First-principles data

LaAgCdP2 (#156), neutral antisite phosphorus on the cadmium sublattice, 30-atom cell, chemical potentials of the pure elements by HSE06 (remark: doubtful: it includes the strain energy of another functional's geometry) → defect formation energy 2.9 eV
Pd9GaSn2 (#107), neutral missing palladium atom (site 4 of 6), 24-atom cell, chemical potentials of the pure elements by N12 (remark: doubtful: it includes the strain energy of another functional's geometry) → defect formation energy 1.3 eV
CaScAu4Al2 (#166), neutral missing gold atom (10-fold site), 32-atom cell, chemical potentials of the pure elements by rev-vdW-DF2 (remark: doubtful: it includes the strain energy of another functional's geometry) → defect formation energy 0.9 eV
Cu3SiTe4 (#121), neutral missing tellurium atom, 32-atom cell, chemical potentials of the pure elements by r²SCAN → defect formation energy 2.4 eV